* (2×1) Si(100) with H on every dimer atom, one each, etch step (*Si)2(*SiH)SiH + HF(g) → (*Si)2(*SiH)SiF + H2(g) (HF replacing H), 1.18 nm² slab cell: HSE06-D3(BJ)//r2SCAN+rVV10 (remark: not checked against measurements) E<sub>ads</sub> before reaction (negative = bound) -0.18 eV, ΔE<sub>rxn</sub> (separated reactants → separated products) -0.85 eV, final-state energy before desorption, relative to the separated reactants -0.91 eV, energy of the desorbed gaseous product relative to its adsorbed state 0.07 eV
* amorphous SiO<sub>2</sub> surface with 4.1 OH groups per square nanometer, reaction O-H* + WF6 → O-WF5* + HF (first ligand exchange), A<sub>cell</sub> = 1.45 nm²: HSE06-D3(BJ)//r2SCAN+rVV10 with a ωB97M-V cluster correction (remark: not checked against measurements; one patch of a glass that a learned potential made) adsorption energy E<sub>ads</sub> of the reactant (negative = exothermic) -0.63 eV, ΔE<sub>rxn</sub> (separated reactants → separated products) 0.06 eV, reaction energy ΔE from non-interacting reactants to adsorbed products, desorption not included -0.40 eV, energy change on desorption of the product molecule (adsorbed → gas) 0.47 eV